Simulation summary

Sc-doped polar orthorhombic Hf0.5Zr0.5O2 (Pca2₁) with Sc on 6.25% of cation sites and charge-compensating vacancies on 1.56% of O sites, (001) thin film, in-plane biaxial strain -1%, one Hf15Zr15Sc2O63 quasirandom supercell, homogeneous ferroelectric switching with the path passing through the tetragonal polymorph
functional: DFT (r2SCAN)
remark: not checked against measurements
ferroelectric switching barrier: 49.0 meV per formula unit
energy offset of the reversed-polarization state from the starting state, without dopant migration: 6.6 meV per formula unit
spontaneous polarization Ps (half the switched charge along c): 51.5 μC cm⁻²

polar orthorhombic (Pca21) Hf0.75Zr0.25O2, stress-free, one Hf24Zr8O64 SQS, most favourable unconstrained ferroelectric reversal path identified in a cell of 32 f.u.
functional: DFT (r2SCAN)
remark: not checked against measurements
ferroelectric switching barrier: 63.3 meV per formula unit

Sr-doped polar orthorhombic HfO2 (Pca2₁) with Sr on 3.12% of cation sites and charge-compensating vacancies on 1.56% of O sites, (111)-oriented film at +1% epitaxial strain, biaxial, one Hf31SrO63 special quasirandom structure, uniform switching through the Pbcm phase, oxygen ions passing through the cation planes
functional: DFT-LDA
remark: not checked against measurements
ferroelectric switching barrier: 163.9 meV per formula unit
energy offset of the reversed-polarization state from the starting state, without dopant migration: 0.0 meV per formula unit
spontaneous polarization Ps (half the switched charge along c): 66.7 μC cm⁻²

Ba-doped polar orthorhombic HfO2 (Pca2₁) with Ba on 9.38% of cation sites and charge-compensating vacancies on 4.69% of O sites, zero stress, single Hf29Ba3O61 SQS, homogeneous polarization switching via Pbcm, O ions crossing the cation planes
functional: DFT-LDA
remark: not checked against measurements; a more distorted form of the stress-free polar phase is lower; includes an atom's hop to another site
ferroelectric switching barrier: 102.3 meV per formula unit
energy offset of the reversed-polarization state from the starting state, without dopant migration: -55.7 meV per formula unit
spontaneous polarization Ps (half the switched charge along c): 64.9 μC cm⁻²

polar orthorhombic (Pca21) HfO2 with La on 12.5% of the cation sites and Mo on 6.25% of the cation sites, stress-free, one quasi-random Hf26La4Mo2O64 cell, uniform polarization reversal with oxygen crossing the cation planes, through Pbcm
functional: HSE06 on r2SCAN+rVV10 geometries
remark: not checked against measurements
ferroelectric switching barrier: 193.2 meV per formula unit

polar orthorhombic (Pca21) ZrO2 with Mn on 6.25% of the cation sites and compensating vacancies on 3.12% of the O sites, stress-free, one quasi-random Zr30Mn2O62 cell, lowest unconstrained path found for polarization reversal in 32 formula units
functional: DFT (PBEsol)
remark: not checked against measurements; its saddle is one of uniform reversal
ferroelectric switching barrier: 23.4 meV per formula unit

Al,Ge-codoped polar orthorhombic (Pca2_1) ZrO2 with Al on 6.25% and Ge on 3.12% of the cation sites and compensating vacancies on 1.56% of the O sites, stress-free, one Zr29Al2GeO63 SQS, most favourable unconstrained ferroelectric reversal path identified in a cell of 32 f.u.
functional: DFT (r2SCAN)
remark: not checked against measurements; the polar phase is strongly distorted; may be too low
ferroelectric switching barrier: 82.9 meV per formula unit

Al-doped polar orthorhombic Hf0.5Zr0.5O2 (Pca2₁) with Al on 6.25% of cation sites and charge-compensating vacancies on 1.56% of O sites, (111)-oriented film at 0% epitaxial strain, biaxial, one Hf15Zr15Al2O63 special quasirandom structure, uniform switching through the Pbcm phase, oxygen ions passing through the cation planes
functional: DFT (r2SCAN)
remark: not checked against measurements
ferroelectric switching barrier: 157.6 meV per formula unit
energy offset of the reversed-polarization state from the starting state, without dopant migration: 12.2 meV per formula unit
spontaneous polarization Ps (half the switched charge along c): 74.3 μC cm⁻²